First-principles data

Task: estimate the ωB97M-V/SMD//B3LYP-D4 result for the third transition state in the aqueous cleavage of the Hf-O bond of Hf(OH)3-OZr(OH)3 (a cluster model of doped or mixed HfO2) by HF2⁻ (3 further explicit waters, etchant at 1 mol/L, a path on which the metal first binds the new group; at this point: Hf-O breaks).
Answer: Hf-O Wiberg bond order (bond to the leaving group) 0.12, intrinsic atomic orbital charge on the central Hf 1.77 e and intrinsic atomic orbital charge on the leaving O -0.85 e